formula	symmetry	method	result
strontium nitride hydride	Fd-3m	r2SCAN meta-GGA	absolute value of the nuclear quadrupole coupling constant of nitrogen 0.346 MHz; max. NQR freq. (N) 0.260 MHz; hydrogen electric field gradient (V_zz) -0.015 ×10²¹ V/m²; EFG asymmetry (H) 0.00; absolute value of the nuclear quadrupole coupling constant of hydrogen 0.0010 MHz; max. NQR freq. (H) 0.0008 MHz
MnAuCl4	C2/c	HSE06 hybrid DFT	largest unsigned sphere-projected magnetic moment among manganese sites 3.79 μB
La2YbH8	Immm	r2SCAN meta-GGA	bare conduction-electron plasma energy E_p 1.08 eV; lowest of the three principal unscreened plasma energies 0.96 eV; lowest plasmon energy ħω_pl 14.49 eV; absorptance averaged over the solar spectrum in the opaque limit 78 %; luminous transmittance of a 10 nm thick film 79 %; spectral width of the hyperbolic regime 0.00 eV
zirconium silicide (ZrSi64)	P-43m	r2SCAN meta-GGA	heat of formation 0.0 eV per atom
CsCe(CO3)2	C2/c	r2SCAN+U	mean atoms-in-molecules (AIM) charge on Cs 0.90 e; mean atoms-in-molecules (AIM) charge on Ce 2.30 e; mean atoms-in-molecules (AIM) charge on C 2.35 e; mean atoms-in-molecules (AIM) charge on O -1.32 e
lithium nickel gallium oxide (Li2NiGaO4)	P2/m	r2SCAN+U	n-type DOS effective mass 3.5 m_e; effective density of states for electrons at room temperature 1.6e+20 per cm³; energy separation to the opposite-spin conduction band minimum 1.70 eV; effective mass of holes 1.3 m_e; density-of-states mass m_d* for holes 1.2 m_e; effective density of states at the valence band edge at room temperature 3.1e+19 per cm³
lanthanum rhodium silicide (LaRh2Si2)	I4/mmm	r2SCAN meta-GGA	volume 18 Å^3/atom
C17H11Br2NO2	P-1	r2SCAN+rVV10 shifted to the HSE06 gap	calculated offset of the absorption onset above the band gap 0.10 eV; E_onset (direct absorption, α = 10/μm) 2.70 eV; α_direct at λ = 589 nm 4.4 per μm; ideal solar conversion efficiency of a 0.5 micron thick PV cell without phonon-assisted absorption 20.3 %
ZrCo4Rh intermetallic	F-43m	r2SCAN meta-GGA	interband contribution to ε_2 at 3 eV 19; interband contribution to ε_2 at 5 eV 8.3
TlPdPaSe3	Cmcm	r2SCAN+rVV10 shifted to the HSE06 gap	calculated offset of the absorption onset above the band gap 0.37 eV; E_onset (direct absorption, α = 10/μm) 1.78 eV; α_direct at λ = 589 nm 18 per μm; ideal solar conversion efficiency of a 0.5 micron thick PV cell without phonon-assisted absorption 21.9 %
Sc2CoNiGa10	P4/mmm	r2SCAN meta-GGA	mean imaginary dielectric constant ε₂ due to interband transitions at wavelengths of 800 to 2500 nm 29
GdSb2O4Cl	P4/mmm	r2SCAN meta-GGA	electron effective mass m* 0.30 m_e